When ordered NbBr3.5Cl0.5 (Cm, No. 8) is calculated with rVV10, the wavenumber of the lowest-lying optical phonon at the Brillouin zone centre (negative if imaginary) is 39.49 cm⁻¹.
When Nb4Mo3Ru2 (P-3m1, No. 164) is calculated with PET-OMat-S (machine-learned potential), the V/N is 16.4 Å³/atom.
We ran SCAN+rVV10 on TeS3O8 (C2, No. 5) (remark: doubtful: it includes the strain energy of another functional's geometry) and found that its E_f is -1.15 eV/atom.
We ran BEEF-vdW on CuAu5 (P2/m, No. 10) (remark: doubtful: it includes the strain energy of another functional's geometry) and found that its E_f is 0.03 eV/atom.